Calculated properties

At the rev-vdW-DF2//r2SCAN+rVV10 level, the reaction Zn-O-H* + ZnEt2 → Zn-O-ZnEt* + C2H6 (next cycle's ligand exchange; following O-H* + ZnMe2 → O-ZnMe* + CH4 and then O-ZnMe* + H2O → O-Zn(OH)* + CH4; the grafted Zn is bonded to one O and one OH of the surface) on α-cristobalite SiO2(101) slab with 4.9 single Si–OH groups per square nanometer of surface (calculated in a cell of 1.63 square nanometers) (remark: not checked against measurements; the reference surface relaxed to a lower form) shows a ΔE_ads of the pre-reaction complex (negative when bound) of -0.57 eV, a ΔE_rxn (separated reactants → separated products) of -1.09 eV, a ΔE (separated reactants → adsorbed products, before desorption) of -1.09 eV and a desorption energy E_des of the gaseous product of 0.01 eV.